Simulation summary

Rb3NdBi2Se6 (C2/m) by r²SCAN+rVV10 → principal EFG component V_zz at the Bi site -2.47 ×10²¹ V/m², asymmetry parameter of the electric field gradient at Bi 0.10, Bi NQCC (absolute value) 25.2 MHz, Bi NQR frequency ν_NQR (highest line) 4.20 MHz
Zr4Cr (I4/m) by r2SCAN → principal EFG component V_zz at the Zr site 1.86 ×10²¹ V/m², asymmetry parameter of the electric field gradient at Zr 0.39, Zr NQCC (absolute value) 7.91 MHz, Zr NQR frequency ν_NQR (highest line) 2.31 MHz, principal EFG component V_zz at the Cr site -0.42 ×10²¹ V/m², asymmetry parameter of the electric field gradient at Cr 0.86
lithium chlorite (P4_2/ncm) by r²SCAN+rVV10 → principal EFG component V_zz at the Li site 0.08 ×10²¹ V/m², asymmetry parameter of the electric field gradient at Li 0.00, Li NQCC (absolute value) 0.077 MHz, Li NQR frequency ν_NQR (highest line) 0.038 MHz, principal EFG component V_zz at the Cl site -53.5 ×10²¹ V/m², asymmetry parameter of the electric field gradient at Cl 0.49
LaRhS (P-6m2) by r2SCAN → principal EFG component V_zz at the S site -8.05 ×10²¹ V/m², asymmetry parameter of the electric field gradient at S 0.00, S NQCC (absolute value) 13.5 MHz, S NQR frequency ν_NQR (highest line) 6.75 MHz